Simulation summary

Mg4 Sr1 in I4/m, (100) slab, 10.8 Å slab | hybrid DFT (HSE06) | theoretical band gap Eg 0.00 eV